First-principles data

Within rev-vdW-DF2, adsorbed AlH$_2$ on Al-terminated Al$_3$Ta(110) is found to have a shortest bond from adsorbate Al to surface Al of 2.62 Å, a shortest bond from adsorbate Al to surface Ta of 2.69 Å, a shortest bond from adsorbate H to surface Al of 1.75 Å and a longest Al-H bond length within the adsorbate of 1.79 Å.
Al(N(CH$_3$)$_3$) adsorbed at the Al/Sc-terminated (111) face of Al$_3$Sc was studied in rev-vdW-DF2, where its shortest bond from adsorbate Al to surface Al equals 2.52 Å, its Al-N bond length within the adsorbate equals 2.08 Å and its C-N bond length within the adsorbate equals 1.48 Å.
AlH$_2$(CH$_3$CH(CH$_3$)O)/Al$_3$Ti(110) (Al-terminated) was studied in rev-vdW-DF2, where its shortest bond from adsorbate Al to surface Al equals 2.71 Å, its shortest bond from adsorbate Al to surface Ti equals 2.80 Å, its shortest bond from adsorbate O to surface Al equals 1.87 Å, its shortest bond from adsorbate H to surface Al equals 1.74 Å, its C-C bond length within the adsorbate equals 1.52 Å and its Al-O bond length within the adsorbate equals 1.88 Å.
Within rev-vdW-DF2, Al(CH$_3$CH(CH$_2$)CH$_3$)2F adsorbed on the Al-terminated γ-TiAl(110) surface is found to have a shortest bond from adsorbate Al to surface Al of 2.69 Å, a shortest bond from adsorbate Al to surface Ti of 2.95 Å, a shortest bond from adsorbate C to surface Al of 2.39 Å, a shortest bond from adsorbate F to surface Al of 1.86 Å, a longest Al-C bond length within the adsorbate of 2.11 Å and a longest C-C bond length within the adsorbate of 1.55 Å.
surface-bound AlI$_2$ on aluminum-terminated θ-CuAl$_2$(001) was studied in rev-vdW-DF2, where its shortest bond from adsorbate Al to surface Al equals 2.54 Å, its shortest bond from adsorbate I to surface Al equals 2.97 Å and its Al-I bond length within the adsorbate equals 2.66 Å.
Within r2SCAN+rVV10, AlEt3 adsorbed on bare RuAl(110) (coverage 1.00 per nm², intact) is found to have a shortest bond from adsorbate Al to surface Al of 2.69 Å, a shortest bond from adsorbate Al to surface Ru of 2.50 Å, a shortest bond from adsorbate C to surface Ru of 2.31 Å, a shortest bond from adsorbate H to surface Ru of 2.02 Å, a largest change in Al-C bond length on adsorption of 0.241 Å and a largest change in C-H bond length on adsorption of 0.038 Å.